N-substituted o-ZrO2 (Pca2₁, polar) with N on 3.12% of anion sites and compensating vacancies on 1.56% of O sites, clamped to the polar phase's (111) plane at 0% biaxial strain, in its own lowest orientation, Zr32O61N2 cell / DFT-LDA (remark: not checked against measurements) / energy above the polar Pca2_1 film 0.0 meV per formula unit